First-principles data

ScNi3Si2 [P6/mmm], on the lattice of YNi3Si2; AM05; density of electronic states g(E) within roughly 0.2 eV on either side of the Fermi level 0.757 states/eV per atom; largest local magnetic moment (spin contribution) 0.000 μB
Ti2TaRh [Ama2]; PBEsol; density of electronic states g(E) within roughly 0.2 eV on either side of the Fermi level 1.078 states/eV per atom